{"formula": "CaBa2C6O6N6", "sg": "R-3", "xc": "r2SCAN", "incompressibility [GPa]": 59}
{"formula": "Pd3Pt", "sg": "P-6m2", "xc": "r2SCAN", "Curie point Tc [K]": 392, "molecular-field ordering temperature [K]": 474, "Curie–Weiss temperature [K]": 469, "energy width of the spin-wave spectrum [meV]": 852}
{"formula": "Ru2Cs2OF10", "sg": "P2/c", "xc": "r2SCAN", "mean Bader charge on cesium atoms [e]": 0.96, "mean Bader charge on ruthenium atoms [e]": 2.46, "mean Bader charge on oxygen atoms [e]": -0.81, "mean Bader charge on fluorine atoms [e]": -0.60}
{"formula": "La2O3", "sg": "R-3c", "xc": "r2SCAN", "electronic band gap at the r2SCAN level without SOC [eV]": 4.22, "expt.": "La2O3 (P-3m1): band gap = 6.0 eV (approximate)"}
{"formula": "KOsP", "sg": "P4/nmm", "xc": "r2SCAN+rVV10", "resistivity–mean free path product along the worst axis [×10⁻¹⁶ Ω m²]": 131, "degree of transport spin polarisation [%]": 17}
{"formula": "NiCaGe2", "sg": "Cmcm", "xc": "r2SCAN", "ε1 at 633 nm": -0.83, "ε″(633 nm)": 11}
{"formula": "La4Ni2InGe4", "sg": "C2/m", "xc": "r2SCAN", "remark": "metallic, and in good metals electrons carry most of the heat", "bulk-to-shear modulus ratio": 1.88, "speed of longitudinal sound waves [km s⁻¹]": 4.31, "transverse elastic wave velocity vt [km s⁻¹]": 2.40, "mean sound speed [km s⁻¹]": 2.68, "Debye temperature θD [K]": 281, "minimum phonon thermal conductivity [W m⁻¹ K⁻¹]": 0.63}
{"formula": "Zn6AuCa2", "sg": "P-3m1", "xc": "r2SCAN", "average Bader volume per Ca atom [Å^3]": 14.0, "average Bader volume per Au atom [Å^3]": 28.1, "average Bader volume per Zn atom [Å^3]": 18.2}
{"formula": "ordered Ca4Sb0.5As2.5", "sg": "I-4", "xc": "r2SCAN+rVV10", "nearest-neighbour Ca–As distance [Å]": 2.94, "nearest-neighbour Ca–Sb distance [Å]": 3.11}
{"formula": "WFeRa2O6", "sg": "I4/mmm", "xc": "r2SCAN+U", "abs(m_spin) on Fe (SOC) [μ_B]": 3.45}
{"formula": "Pu2OBr8", "sg": "Immm", "xc": "r2SCAN+rVV10 shifted to the HSE06 gap", "refractive index na at 589 nm": 1.87, "refractive index along the b axis at 589 nm": 2.33, "nc(589 nm)": 2.03}
{"formula": "C2H6Cl4STe", "sg": "P2_1/c", "xc": "HSE06", "computed lowest direct bandgap [eV]": 3.29, "computed Eg^SOC [eV]": 3.03, "computed minimum vertical band gap in the presence of SOC [eV]": 3.10}
{"formula": "IrBaTeO6", "sg": "P312", "xc": "r2SCAN", "main component Vzz of the EFG tensor at O [×10²¹ V/m²]": -11.3, "asymmetry parameter η of the O EFG tensor": 0.84, "unsigned quadrupole coupling constant (QCC) of O [MHz]": 7.02, "highest pure quadrupole resonance frequency of oxygen [MHz]": 1.90}
{"formula": "Mn4MoNb5", "sg": "P4/mmm", "xc": "r2SCAN", "imaginary part of the interband dielectric function at 0.5 eV": 30, "imaginary part of the interband dielectric function at 0.75 eV": 22, "imaginary part of the interband dielectric function at 1 eV": 27, "imaginary part of the interband dielectric function at 1.25 eV": 36, "imaginary part of the interband dielectric function at 1.5 eV": 45, "imaginary part of the interband dielectric function at 2 eV": 42}
{"formula": "KBe2BO3F2", "sg": "R-3c", "xc": "r2SCAN", "main component Vzz of the EFG tensor at O [×10²¹ V/m²]": 5.94, "asymmetry parameter η of the O EFG tensor": 0.62, "unsigned quadrupole coupling constant (QCC) of O [MHz]": 3.68, "highest pure quadrupole resonance frequency of oxygen [MHz]": 1.03, "main component Vzz of the EFG tensor at F [×10²¹ V/m²]": 5.17, "asymmetry parameter η of the F EFG tensor": 0.00}
{"formula": "Tl2Ac2Ti3O10", "sg": "I4/mmm", "xc": "r2SCAN+rVV10", "cell volume per atom [Å3/atom]": 14.0}
{"formula": "Ba4GeN4", "sg": "P-1", "xc": "r2SCAN", "E_hull [meV per atom]": 44, "E_coh per atom [eV per atom]": 4.12, "ρ [g/cm³]": 6.01}
{"formula": "Ni6MnGe", "sg": "P4/mmm", "xc": "r2SCAN", "imaginary part of the interband dielectric function at 0.5 eV": 56, "imaginary part of the interband dielectric function at 0.75 eV": 41, "imaginary part of the interband dielectric function at 1 eV": 40, "imaginary part of the interband dielectric function at 1.25 eV": 34, "imaginary part of the interband dielectric function at 1.5 eV": 32, "imaginary part of the interband dielectric function at 2 eV": 29}
{"formula": "AlZn3Au12", "sg": "P4/mmm", "xc": "r2SCAN", "Au 5d projected DOS at the Fermi level (states/eV per Au atom)": 0.10, "Zn 3d projected DOS at the Fermi level (states/eV per Zn atom)": 0.003, "Al 3p projected DOS at the Fermi level (states/eV per Al atom)": 0.58}
{"formula": "ScMgAuIn", "sg": "F-43m", "xc": "r2SCAN", "mean Bader charge on scandium atoms [e]": 1.50, "mean Bader charge on magnesium atoms [e]": 1.57, "mean Bader charge on gold atoms [e]": -1.97, "mean Bader charge on indium atoms [e]": -1.11}
{"formula": "IrNi3", "sg": "Cmmm", "xc": "r2SCAN", "width of the hyperbolic frequency range [eV]": 0.00, "mean interband ε″ (800–2500 nm)": 59}
{"formula": "CsSb", "sg": "P212121", "xc": "r2SCAN+SOC", "valence-band spin splitting [meV]": 15, "coefficient α of the SOC-induced valence-band spin splitting [eV Å]": 0.19, "conduction-band spin splitting [meV]": 13, "spin-splitting parameter α of the conduction band [eV Å]": 0.19}
{"formula": "Sn2AcKCl8", "sg": "P-1", "xc": "r2SCAN+rVV10", "computed minimum vertical band gap in the presence of SOC [eV]": 3.87}
{"formula": "C5H7ClN2NiO4", "sg": "Pna2_1", "xc": "r2SCAN+rVV10", "hole effective mass along the a axis [m_e]": 6.7, "mh* (∥ b) [m_e]": 8.6, "hole effective mass along c [m_e]": 23}
{"formula": "Zn5Ta4", "sg": "I4/mmm", "xc": "r2SCAN", "ωp [eV]": 4.59, "rms electron group velocity at EF [×10⁵ m/s]": 5.55, "ρ0 × λ [×10⁻¹⁶ Ω m²]": 13.8, "minimum plasma frequency [eV]": 3.41, "maximum plasma frequency [eV]": 6.33, "ρ0λ along the best axis [×10⁻¹⁶ Ω m²]": 7.17}
{"formula": "Cs2MnTiS4", "sg": "Fddd", "xc": "r2SCAN+rVV10", "ΔHf [eV per atom]": -1.51}
{"formula": "TaCr3Ag2S8", "sg": "P222_1", "xc": "r2SCAN", "d ln μ/d ln V of the magnetic moment μ": 0.44, "K [GPa]": 82.2}
{"formula": "RbCo2CrCl8", "sg": "R-3", "xc": "HSE06", "largest sphere-integrated Cr moment magnitude [μ_B]": 2.75, "largest sphere-integrated Co moment magnitude [μ_B]": 2.57}
{"formula": "Ru5Cr", "sg": "Cm", "xc": "r2SCAN", "cell volume per atom [Å3/atom]": 13.4}
{"formula": "PbMgCoF6", "sg": "P-31c", "xc": "r2SCAN+U", "μ_Co [μ_B]": 2.65}
{"formula": "InP", "sg": "P4_2/mnm", "xc": "r2SCAN+rVV10", "electron effective mass in the ab plane [m_e]": 0.10, "electron effective mass me* along the c direction [m_e]": 0.091, "expt.": "InP (F-43m): electron mass = 0.08 m_e (300 K)"}
{"formula": "SnBi2S4", "sg": "C2/m", "xc": "r2SCAN+rVV10 shifted to the HSE06 gap", "computed E_onset − Eg [eV]": 0.39, "lowest photon energy with direct absorption coefficient α_dir ≥ 10 μm⁻¹ [eV]": 1.88, "direct optical absorption coefficient α at λ = 589 nm [per μm]": 15, "ideal solar cell efficiency for a 0.5 μm thick absorber with direct absorption only [%]": 18.6}